Calculated properties

## W5Mo7 (P2/m), neutral missing W atom (VW) (site 3 of 4), 24-atom host supercell
r2SCAN+D3(BJ)-ATM results
density of states within about 0.4 eV of the Fermi level: 0.528 states/eV per atom

## BaFeP (P4/nmm)
DFT-r2SCAN results
density of states within about 0.4 eV of the Fermi level: 0.747 states/eV per atom

## PdInPb (Ima2)
DFT-PBEsol results
density of states within about 0.4 eV of the Fermi level: 0.385 states/eV per atom
shear modulus (Hill average): 30.78 GPa
Young's modulus (Hill average): 82.53 GPa
highest zone-centre vibration of the computed cell: 184.6 cm⁻¹
energy of mixing from PdIn2 and PdPb2 in the I4/mcm structure: 2.889 meV/atom
Poisson's ratio (Hill average): 0.341

## LaYPd2 (P4/mmm), substitutional Pt on the Pd site (PtPd), substitution level 1/16
DFT-PBEsol results
density of states within about 0.4 eV of the Fermi level: 0.789 states/eV per atom

## Al5N2PAs2 (Imm2)
OFR2 results
density of states within about 0.4 eV of the Fermi level: 0.035 states/eV per atom

## Hf2Nb2CN3 (P2/m), neutral N on the C site (NC), 32-atom host supercell
DFT-HSE06 results
density of states within about 0.4 eV of the Fermi level: 0.320 states/eV per atom

## ScZnVO4 (Imma), neutral missing vanadium atom (Va_V), 28-atom host supercell
DFT-HSE06 results
density of states within about 0.4 eV of the Fermi level: 0.000 states/eV per atom
net spin moment of the cell: 3 μB

## MgSc5Ni6 (Immm)
DFT-PBEsol results
density of states within about 0.4 eV of the Fermi level: 0.646 states/eV per atom

## Ag9In5 (P3m1)
rev-vdW-DF2 results
remark: doubtful
density of states within about 0.4 eV of the Fermi level: 0.315 states/eV per atom

## MgCuSnS4 (Imma), substitutional Sb on the Mg site (SbMg), substitution level 1/4
DFT-HSE06 results
density of states within about 0.4 eV of the Fermi level: 0.336 states/eV per atom

## TiRh2Pd (P4/mmm), neutral Ti on the Pd site (TiPd), 32-atom host supercell
DFT-HSE06 results
density of states within about 0.4 eV of the Fermi level: 0.571 states/eV per atom

## Mn2Pd3Au6 (C2/m)
DFT-PBEsol results
density of states within about 0.4 eV of the Fermi level: 0.397 states/eV per atom
spin polarisation near the Fermi level: -22.98 %
largest spin moment on one atom: 3.821 μB

## HfWTi2O8 (P-4m2), substitutional N on the O site (NO) (next to 1 Ti and 2 W), 12.5% N doping
DFT-PBEsol results
density of states within about 0.4 eV of the Fermi level: 0.383 states/eV per atom

## Ca2Mg3Ga (R-3m), Zn substituting for Ga, 1 in 4
DFT-r2SCAN results
density of states within about 0.4 eV of the Fermi level: 0.560 states/eV per atom

## NaBaTa2O6 (Cmmm), neutral missing Ta atom (VTa), 30-atom host supercell
HISS results
density of states within about 0.4 eV of the Fermi level: 0.436 states/eV per atom

## L12 TaRh3 (Pm-3m), substitutional W on the Rh site (WRh), substitution level 1/24
r2SCAN+SOC results
density of states within about 0.4 eV of the Fermi level: 0.569 states/eV per atom

## W2Mo4C5Si (P3m1), substitutional vanadium on the W site (6-fold site), 25% V doping
DFT (LDA) results
density of states within about 0.4 eV of the Fermi level: 0.397 states/eV per atom

## Nb2W2S5Se3 (Pm), substitutional P on the Se site (PSe) (site 1 of 3), substitution level 1/6
r2SCAN+D3(BJ) results
density of states within about 0.4 eV of the Fermi level: 0.472 states/eV per atom

## WMoS2Te2 (P21/m), P substituting for S (next to 3 W), 1 in 8
rVV10 results
density of states within about 0.4 eV of the Fermi level: 0.398 states/eV per atom

## Mg7Sc (I4/mmm)
DFT-r2SCAN results
density of states within about 0.4 eV of the Fermi level: 0.511 states/eV per atom

## GeNb2SiSb2 (P-4m2), neutral Nb on the Sb site (NbSb), 24-atom host supercell
DFT-HSE06 results
density of states within about 0.4 eV of the Fermi level: 0.231 states/eV per atom

## NbMo3WAl (Cm)
r2SCAN-L results
density of states within about 0.4 eV of the Fermi level: 0.717 states/eV per atom

## Ru2CoAl3 (P-3m1), substitutional Ni on the Ru site (NiRu), substitution level 1/12
r2SCAN+rVV10 results
density of states within about 0.4 eV of the Fermi level: 0.565 states/eV per atom

## ordered Si1.5Ge0.5C (P1), substitutional Al on the Si site (AlSi) (site 1 of 6), substitution level 1/12
DFT-r2SCAN results
density of states within about 0.4 eV of the Fermi level: 0.092 states/eV per atom

## RhPt3 (Pm-3m), substitutional Pd on the Pt site (PdPt), 3.7% Pd doping
DFT-HSE06 results
density of states within about 0.4 eV of the Fermi level: 1.236 states/eV per atom

## NiAs-type TiSe, substitutional Pb on the Ti site (PbTi), substitution level 1/18
TM results
density of states within about 0.4 eV of the Fermi level: 0.747 states/eV per atom

## CsCo2Se2 (I4/mmm), I substituting for Se, 1 in 10
DFT-r2SCAN results
density of states within about 0.4 eV of the Fermi level: 0.258 states/eV per atom
spin polarisation near the Fermi level: -84.26 %
net spin moment of the cell: 24 μB
largest spin moment on one atom: 2.218 μB

## RuCo2Al3 (P4/mmm), neutral missing Ru atom (VRu), 24-atom host supercell
DFT-HSE06 results
density of states within about 0.4 eV of the Fermi level: 0.169 states/eV per atom

## Y4C2Te (P21/m), P substituting for Te, 1 in 4
r2SCAN+SOC results
density of states within about 0.4 eV of the Fermi level: 0.464 states/eV per atom

## Ca5AuZn4 (P4/mmm)
r2SCAN+SOC results
density of states within about 0.4 eV of the Fermi level: 0.612 states/eV per atom

## SrVNiAs2 (I-4m2), substitutional Cu on the Ni site (Cu_Ni), substitution level 1/5
DFT-r2SCAN results
density of states within about 0.4 eV of the Fermi level: 0.388 states/eV per atom
spin polarisation near the Fermi level: 55.51 %
net spin moment of the cell: 6.096 μB
largest spin moment on one atom: 1.621 μB

## La2RhSi3 (P6/mmm)
optB88-vdW results
density of states within about 0.4 eV of the Fermi level: 0.462 states/eV per atom